diamond cubic Si in Fd3̄m, selenium-vacancy complex, charge -1, spin 1/2, about Cs symmetry, nucleus: Se with 3 Si at 2.43 Å, part of the defect, 3.61 Å from the atom with the most spin
functional: HSE06
remark: sensitive to the k-mesh
Voronoi spin population of the atom: 0.010 electrons
p-orbital spin population in the atom's PAW sphere: -0.001 electrons
d contribution to the site's PAW-sphere spin magnetisation: 0.001 electrons

4H-SiC, complex of substitutional oxygen on the carbon site and a silicon-site vacancy, 4H polytype, charge 0, spin 1, on the hexagonal site of C and the quasi-cubic site of Si, about Cs symmetry, nucleus: Si with 4 C at 1.82 to 1.90 Å, 1.82 Å from the atom with the most spin, mean of 2 alike, the lower in isotropic coupling's size of 2 such
functional: PBEsol on HSE06 geometries
Voronoi spin population of the atom: 0.013 electrons